crystal & space group & system & theory & remark & surface formation energy [J/m²] \\
\hline
Re$_{2}$FeB & P6$_{3}$/mmc & (10-13) facet & r²SCAN & - & 2.1 \\
NdTh$_{2}$Sb$_{3}$Te & Cc & (2 0 -1) facet & r2SCAN+rVV10 & may be polar & 1.1 \\
Cs2RbK6P3 & P-3m1 & (10-12) surface & r²SCAN & may be polar & 0.2 \\
Bi2Fe4O9 & Pbam & (010) surface & r2SCAN+U & - & 0.8 \\
Fe5Si3 & Cmmm & (100) surface & r²SCAN & - & 2.0 \\
NaSbF6 & Ia-3 & (110) surface & r²SCAN & - & 0.2 \\
Ti$_{3}$Ir$_{8}$Ga & P4/mmm & (1 1 2) facet & r²SCAN & - & 2.6 \\
LaBiOSeS & P4/nmm & (0 0 1) facet & r2SCAN+rVV10 & - & 0.3 \\